1. wurtzite-stannite MgCu2SiS4, (001) biaxial strain, ε_∥ = +1.5%, ε_⊥ = 0: TM (remark: doubtful: the cell may not be fully relaxed) strain energy E_s 3.745 meV atom⁻¹, average of the two in-plane principal stresses (tension taken as positive) 2.480 GPa
2. Ca4AsP11 [P1, triclinic], under biaxial strain of +2% in the (100) plane: MACE-MPA-0 (machine-learned potential) strain energy E_s 3.313 meV atom⁻¹, average of the two in-plane principal stresses (tension taken as positive) 1.170 GPa
3. LaAuSe2 [C2/m, monoclinic], (001) biaxial strain, ε_∥ = -3%, ε_⊥ = 0: optB86b-vdW strain energy E_s 17.51 meV atom⁻¹, average of the two in-plane principal stresses (tension taken as positive) -3.350 GPa
4. SnZrCl6 [R-3, rhombohedral], -0.8% axial strain in the [0001] direction: PBEsol strain energy E_s 0.119 meV atom⁻¹, uniaxial normal stress (compression negative) -0.175 GPa
5. Mo2GaC MAX phase, +2% axial strain along [1-100] at fixed cross-section: PET-OMat-S (machine-learned potential) strain energy E_s 4.355 meV atom⁻¹, uniaxial normal stress (compression negative) 5.088 GPa
6. Cu5Ge [R32], +2.4% biaxial strain in the (0001) plane: SevenNet-0 (machine-learned potential) strain energy E_s 6.475 meV atom⁻¹, average of the two in-plane principal stresses (tension taken as positive) 3.440 GPa
7. α′-Ag3In [Pm-3m], +1% uniaxial strain along [111]: r²SCAN (remark: doubtful: the k-mesh, or the interpolation on it, may be too coarse) strain energy E_s -0.061 meV atom⁻¹, uniaxial normal stress (compression negative) 0.292 GPa
8. elemental silicon [Ia-3, cubic], +5.4% [001]/[110] shear strain: PBEsol strain energy E_s 10.18 meV atom⁻¹, shearing stress 3.155 GPa